Simulation summary

crystal  space group  case  functional  remark  result
YRh2Sn  No. 139  (100) face, 11.1 Å film  HSE  -  DOS near E_F (about ±0.2 eV) 0.272 states/eV per atom
PtNi5  No. 123  (110) face, 3.6 Å film  optPBE-vdW  -  DOS near E_F (about ±0.2 eV) 1.695 states/eV per atom; spin polarisation near the Fermi level -70.67 %; highest spin moment of any atom 0.733 μ_B
Sc4GaC2Sb  P-6m2  (11-20) surface, 8.3 Å film  r²SCAN  -  DOS near E_F (about ±0.2 eV) 0.334 states/eV per atom
Ca2PtAu  No. 38  (010) face, 5.8 Å film  r2SCAN+SOC  -  DOS near E_F (about ±0.2 eV) 0.361 states/eV per atom
VW2Cr3  No. 123  -  HISS  -  DOS near E_F (about ±0.2 eV) 0.498 states/eV per atom
Ti4InC2P  No. 187  (11-20) face, 7.8 Å film  HSE  -  DOS near E_F (about ±0.2 eV) 0.340 states/eV per atom
Zr2Ni2In  No. 65  (110) face, 11.3 Å film  GGA-PBEsol  -  DOS near E_F (about ±0.2 eV) 0.837 states/eV per atom
PdNiAuIn2  No. 156  (11-20) face, 6.5 Å film  HSE  -  DOS near E_F (about ±0.2 eV) 0.385 states/eV per atom
Y3PBi2  No. 164  (10-10) face, 10.9 Å film  GGA-PBEsol  -  DOS near E_F (about ±0.2 eV) 0.453 states/eV per atom
VRu3  -  thin (111)-oriented layer, about 9 Å thick  GGA-PBEsol  -  DOS near E_F (about ±0.2 eV) 1.012 states/eV per atom
Y3PSe2  -  thin (10-10)-oriented layer, about 14 Å thick ({211} on the underlying cubic axes), with La for the outermost Y  HSE  -  DOS near E_F (about ±0.2 eV) 0.308 states/eV per atom
SnNi2Se3  No. 164  (0001) face, 10.1 Å film  GGA-PBEsol  -  DOS near E_F (about ±0.2 eV) 0.627 states/eV per atom
BaCa  No. 129  (110) face, 9.9 Å film  HISS  -  DOS near E_F (about ±0.2 eV) 1.189 states/eV per atom
Ta4SiSe8  No. 216  (001) face, 5.2 Å film  r²SCAN  -  DOS near E_F (about ±0.2 eV) 0.533 states/eV per atom
Sc2RuIr  -  (110) film, about 9 Å thick  HSE  -  DOS near E_F (about ±0.2 eV) 0.578 states/eV per atom
Ta5Cr  No. 12  (110) face, 9.1 Å film  GGA-PBEsol  doubtful  DOS near E_F (about ±0.2 eV) 1.139 states/eV per atom
PdNi5  No. 189  (10-10) face, 3.8 Å film  r²SCAN  -  DOS near E_F (about ±0.2 eV) 1.022 states/eV per atom; spin polarisation near the Fermi level -67.63 %; highest spin moment of any atom 0.909 μ_B
Ba2Sr3Pd  No. 71  -  HSE  -  DOS near E_F (about ±0.2 eV) 0.771 states/eV per atom
HgBiAs  No. 160  -  SG4  -  DOS near E_F (about ±0.2 eV) 0.341 states/eV per atom; mean carrier speed at the Fermi energy 7.829 10⁵ m/s
Ba3Mg2  No. 123  -  DFT-LDA  -  DOS near E_F (about ±0.2 eV) 0.917 states/eV per atom
ZrCoNiZn  No. 216  (110) face, 8.5 Å film  GGA-PBEsol  -  DOS near E_F (about ±0.2 eV) 0.699 states/eV per atom
Zr2NiSi2  No. 12  -  HSE  -  DOS near E_F (about ±0.2 eV) 0.437 states/eV per atom
GaSn2Sb  No. 122  -  MS-B86bl  -  DOS near E_F (about ±0.2 eV) 0.045 states/eV per atom
PdAg3  P63/mmc  -  r2SCAN+D3(BJ)  -  DOS near E_F (about ±0.2 eV) 0.269 states/eV per atom
WRh3  Pmmn  -  DFT-LDA  -  DOS near E_F (about ±0.2 eV) 0.837 states/eV per atom
MgRh2Zn2  -  thin (100)-oriented layer, about 14 Å thick (on the ordered crystal's own axes), with In for the outermost Zn  HSE  -  DOS near E_F (about ±0.2 eV) 0.264 states/eV per atom
Sc4Pd2Al  R-3m  (0001) surface, 14.7 Å film  r2SCAN+rVV10  -  DOS near E_F (about ±0.2 eV) 0.609 states/eV per atom
SrPdSi3  No. 107  (100) face, 4.3 Å film  r²SCAN  -  DOS near E_F (about ±0.2 eV) 0.503 states/eV per atom
ScZrP2  No. 123  (110) face, 5.2 Å film  HSE12s  -  DOS near E_F (about ±0.2 eV) 0.283 states/eV per atom
InNiSb  No. 216  (110) face, 6.6 Å film  HSE  -  DOS near E_F (about ±0.2 eV) 0.423 states/eV per atom
Ti3Ni2  No. 123  (110) face, 8.4 Å film  mBEEF  -  DOS near E_F (about ±0.2 eV) 0.869 states/eV per atom
MgPdAuZn  F-43m  (110) surface, 6.6 Å film  GGA-PBEsol  -  DOS near E_F (about ±0.2 eV) 0.389 states/eV per atom